Computed values

Compound & Case & Method & d$_{min}$(F-Mo) [Å] & QTAIM (Bader) atomic charge of the F solute [e] & Δδ$_n$ (normal expansion, relative to clean GB) [Å] \\
\hline
F at the Σ13(510)[001] symmetric tilt GB in bcc Mo & interstitial, 3.95 solute atoms/nm² & r2SCAN meta-GGA & 2.16 & -0.81 & 0.45 \\